Simulation summary

formula & symmetry & case & functional & remark & result & lab value \\
\hline
MgO4Zn3 & Amm2 & -1.2% biaxial strain in the (010) plane & GGA-PBEsol & - & average volume per atom 12.3 Å³/atom & - \\
Cr2Te3 & R-3 & +3.6% uniaxial strain along [0001], other dimensions held & HSE & - & calculated E_g 0.00 eV & - \\
KAlHf2O6 & P4/mmm & - & GGA-PBE & doubtful: it includes the strain energy of another functional's geometry & formation energy -2.35 eV/atom & - \\
Lu4MgPd2Zn & R-3m & - & MACE-MPA-0 (machine-learned potential) & - & formation energy -0.55 eV/atom & - \\
Fe3AlO6 & R3 & +0.8% uniaxial strain along [0001] & SevenNet-l3i5 (machine-learned potential) & - & strain energy 0.479 meV per atom; uniaxial stress (tension positive) 1.899 GPa & - \\
SSn2Te & R-3m & on the lattice of Pb2STe & PET-OMAD-S (machine-learned potential) & - & B_0 37 GPa & - \\
CNdRh3 & Pm-3m & +0.75% biaxial strain in the (001) plane & r²SCAN & 4f levels left out & calculated E_g 0.00 eV & - \\
HfSn2GeO8 & Cmm2 & -3% uniaxial strain along [100] & r²SCAN & - & direction-averaged hole mass m_h (harmonic mean) 1.584 m_e & - \\
AgAs2CuS2 & Pmn2_1 & +1% biaxial strain in the (001) plane & GGA-PBE & - & unit-cell parameter a 3.925 Å; cell parameter along the b axis 12.00 Å; length of lattice vector c 5.624 Å; ρ 4.832 g cm⁻³; mean nearest-neighbour (NN) spacing 2.331 Å; shortest bond length from S to its first coordination sphere 2.254 Å & - \\
LaO6Pb2Ta & Pmm2 & - & RPBE & doubtful & direction-averaged hole mass m_h (harmonic mean) 0.982 m_e & - \\
AgCsO & I4/mmm & started as I4/mmm & LDA & - & formation energy -0.89 eV/atom & - \\
MnPtSb & P4_2/mmc & - & revTPSS & doubtful: it includes the strain energy of another functional's geometry & formation energy -0.17 eV/atom & - \\
PtS4Sn & C2/m & - & rVV10 & - & formation energy -0.50 eV/atom & - \\
NbO6Pb2Sc & Pmm2 & - & GGA-PBEsol & - & average volume per atom 13.6 Å³/atom & - \\
B2 AlCo & Pm-3m & - & GGA-PBE & - & ρ 6.118 g cm⁻³; mean nearest-neighbour (NN) spacing 2.474 Å; unit-cell parameter a 2.857 Å; mean distance between the cobalt site and the 8 closest atoms 2.474 Å & density = 6.14 g/cm³ (B2, from lattice parameters), a = 2.85 Å (CsCl type) \\
AlN6Sc3Y2 & P3m1 & +0.5% biaxial strain in the (0001) plane & LDA & - & average volume per atom 11.6 Å³/atom & - \\